Q: What does r2SCAN+rVV10 give for 1,2,4-triazole adsorbed on hydroxylated monoclinic HfO2(-111), with 2.3 terminal OH and 2.3 bridging OH per nm² (intact molecule, surface coverage 0.76 nm^-2)?
A: The deformation energy of the surface is 0.23 eV, the deformation energy of the adsorbate is 0.05 eV, the interaction energy of the deformed adsorbate and surface is -1.94 eV and the nonlocal dispersion term of the adsorption energy is -0.32 eV.

Task: estimate the r2SCAN+rVV10 result for aniline adsorbed on bare hexagonal La2O3(0001) (intact molecule, surface coverage 0.83 nm^-2).
Answer: deformation energy of the surface 0.30 eV, deformation energy of the adsorbate 0.03 eV, interaction energy of the deformed adsorbate and surface -1.49 eV and nonlocal dispersion term of the adsorption energy -0.50 eV

Task: estimate the r2SCAN+rVV10 result for PH<sub>3</sub> on the fully Si–H terminated Si(111) surface (intact molecule, surface coverage 0.87 nm^-2).
Answer: deformation energy of the surface 0.00 eV, deformation energy of the adsorbate 0.00 eV, interaction energy of the deformed adsorbate and surface -0.12 eV, nonlocal dispersion term of the adsorption energy -0.09 eV, zero-point energy change on adsorption 0.03 eV and highest harmonic wavenumber of the adsorbate 2399 cm-1

Q: What does r2SCAN+rVV10 give for GaBr<sub>3</sub>/Cu(111), clean surface (intact molecule, surface coverage 1.14 nm^-2) (remark: at best metastable, as a reacted form is lower in r2SCAN+rVV10)?
A: The deformation energy of the surface is 0.17 eV, the deformation energy of the adsorbate is 1.19 eV, the interaction energy of the deformed adsorbate and surface is -3.67 eV, the nonlocal dispersion term of the adsorption energy is -0.62 eV, the zero-point energy change on adsorption is 0.00 eV and the highest harmonic wavenumber of the adsorbate is 246 cm-1.

Task: estimate the r2SCAN+rVV10 result for clean C54-TiSi<sub>2</sub>(001) with adsorbed MoO<sub>2</sub>Cl<sub>2</sub> (intact molecule, surface coverage 0.64 nm^-2) (remark: partly dissociated, with a bond stretched by over 18%; the thin slab distorts; the surface is metastable, as it has a lower form; at best metastable, as a reacted form is lower in r2SCAN+rVV10).
Answer: deformation energy of the surface 0.75 eV, deformation energy of the adsorbate 7.42 eV, interaction energy of the deformed adsorbate and surface -13.70 eV, nonlocal dispersion term of the adsorption energy -0.56 eV, zero-point energy change on adsorption 0.00 eV and highest harmonic wavenumber of the adsorbate 687 cm-1

Task: estimate the r2SCAN+rVV10 result for GeBr4 adsorbed on α-cristobalite SiO2(101) with 4.9 single silanols per nm² (coverage 0.61 per nm², intact).
Answer: deformation energy of the surface 0.12 eV, deformation energy of the adsorbate 0.02 eV, interaction energy of the deformed adsorbate and surface -0.66 eV, nonlocal dispersion term of the adsorption energy -0.34 eV, zero-point energy change on adsorption 0.01 eV and highest harmonic wavenumber of the adsorbate 333 cm-1

Task: estimate the r2SCAN+rVV10 result for GaN(10-10) with one NH<sub>2</sub> on each top Ga and one H on each top N, with adsorbed SiH<sub>4</sub> (intact molecule, surface coverage 1.01 nm^-2).
Answer: deformation energy of the surface 0.02 eV, deformation energy of the adsorbate 0.01 eV, interaction energy of the deformed adsorbate and surface -0.31 eV, nonlocal dispersion term of the adsorption energy -0.17 eV, zero-point energy change on adsorption 0.05 eV and highest harmonic wavenumber of the adsorbate 2243 cm-1

Q: What does r2SCAN+rVV10 give for AlMeCl2 adsorbed on bare Ru(0001) (intact molecule, surface coverage 0.99 nm^-2) (remark: at best metastable, as a reacted form is lower in r2SCAN+rVV10)?
A: The deformation energy of the surface is 0.10 eV, the deformation energy of the adsorbate is 1.66 eV, the interaction energy of the deformed adsorbate and surface is -4.32 eV and the nonlocal dispersion term of the adsorption energy is -0.55 eV.

Task: estimate the r2SCAN+rVV10 result for OH adsorbed on bare NiSi(010), in the setting Pnma, whose b is the shortest axis (coverage 0.89 per nm², intact) (remark: the thin slab distorts; the surface is metastable, as it has a lower form).
Answer: deformation energy of the surface 0.08 eV, deformation energy of the adsorbate 0.00 eV, interaction energy of the deformed adsorbate and surface -4.51 eV, nonlocal dispersion term of the adsorption energy -0.09 eV, zero-point energy change on adsorption 0.13 eV and highest harmonic wavenumber of the adsorbate 3783 cm-1

Task: estimate the r2SCAN+rVV10 result for MgCp2 adsorbed on fluorinated monoclinic ZrO2(-111), with 18.0 F per nm² (intact molecule, surface coverage 0.75 nm^-2) (remark: partly dissociated, with a bond stretched by over 18%; the surface is metastable, as it has a lower form; a bond of the surface opens).
Answer: deformation energy of the surface 2.47 eV, deformation energy of the adsorbate 2.33 eV, interaction energy of the deformed adsorbate and surface -5.77 eV and nonlocal dispersion term of the adsorption energy -0.67 eV

Q: What does r2SCAN+rVV10 give for BF<sub>3</sub> adsorbed on fluorinated rutile TiO<sub>2</sub>(110) with 5.2 terminal and 5.2 bridging F per nm² (intact molecule, surface coverage 0.87 nm^-2) (remark: the surface is metastable, as it has a lower form)?
A: The deformation energy of the surface is 0.02 eV, the deformation energy of the adsorbate is 0.02 eV, the interaction energy of the deformed adsorbate and surface is -0.38 eV, the nonlocal dispersion term of the adsorption energy is -0.16 eV, the zero-point energy change on adsorption is 0.02 eV and the highest harmonic wavenumber of the adsorbate is 1459 cm-1.

Task: estimate the r2SCAN+rVV10 result for RuCp2 adsorbed on bare Cu2O(111) (intact molecule, surface coverage 0.81 nm^-2).
Answer: deformation energy of the surface 0.38 eV, deformation energy of the adsorbate 0.11 eV, interaction energy of the deformed adsorbate and surface -1.68 eV and nonlocal dispersion term of the adsorption energy -0.50 eV

Task: estimate the r2SCAN+rVV10 result for EtCOOH adsorbed on bare cubic TaN(100), distorted (intact molecule, surface coverage 0.65 nm^-2) (remark: the thin slab distorts; the surface is metastable, as it has a lower form; at best metastable, as a reacted form is lower in r2SCAN+rVV10).
Answer: deformation energy of the surface 0.39 eV, deformation energy of the adsorbate 2.64 eV, interaction energy of the deformed adsorbate and surface -5.18 eV and nonlocal dispersion term of the adsorption energy -0.46 eV

Task: estimate the r2SCAN+rVV10 result for PH3 adsorbed on fluorinated rutile SnO2(110), with 4.7 terminal F and 4.7 bridging F per nm² (coverage 0.78 per nm², intact) (remark: at best metastable, as a reacted form is lower in r2SCAN+rVV10).
Answer: deformation energy of the surface 0.05 eV, deformation energy of the adsorbate 0.04 eV, interaction energy of the deformed adsorbate and surface -0.50 eV, nonlocal dispersion term of the adsorption energy -0.15 eV, zero-point energy change on adsorption 0.05 eV and highest harmonic wavenumber of the adsorbate 2477 cm-1

Q: What does r2SCAN+rVV10 give for CO2 adsorbed on bare CoSi2(111), ending in a Si-Co-Si trilayer (coverage 0.91 per nm², intact)?
A: The deformation energy of the surface is 0.11 eV, the deformation energy of the adsorbate is 3.81 eV, the interaction energy of the deformed adsorbate and surface is -4.88 eV, the nonlocal dispersion term of the adsorption energy is -0.23 eV, the zero-point energy change on adsorption is 0.01 eV and the highest harmonic wavenumber of the adsorbate is 1332 cm-1.

Task: estimate the r2SCAN+rVV10 result for Hf(NEtMe)4 adsorbed on TiN(111), with a full layer of O in the places of the next N, and H on one O in three (intact molecule, surface coverage 0.62 nm^-2) (remark: an idealized termination; at best metastable, as a reacted form is lower in r2SCAN+rVV10).
Answer: deformation energy of the surface 0.13 eV, deformation energy of the adsorbate 0.38 eV, interaction energy of the deformed adsorbate and surface -1.65 eV and nonlocal dispersion term of the adsorption energy -0.87 eV